Formula  Symmetry  System  Functional  Remark  Most positive stable charge [e]  Minimum stable charge state [e]
zinc-blende InAs  F-43m  Ti on In's site  r2SCAN+rVV10 with HSE06 band edges  this method missed its lab check  1  0.00
tausonite (SrTiO$_3$)  -  silicon in an interstitial position  r2SCAN with HSE06 band edges  a further charge may be stable; a lower state may be missing  4  0.00
t-ZrO$_2$  -  boron in an interstitial position  HSE06 hybrid DFT  a lower state may be missing; this method missed its lab check  3  -1
C-type Y$_2$O$_3$  -  gold substituting for yttrium, on the 24d site with 6 O neighbours at a mean 2.28 Å  r2SCAN with HSE06 band edges  a further charge may be stable  2  -2